Simulation summary

When AsMg2RbS (#119) is calculated with PBE+D3(BJ)+U, the lowest optical phonon at the zone centre (negative if imaginary) is 48.31 cm⁻¹.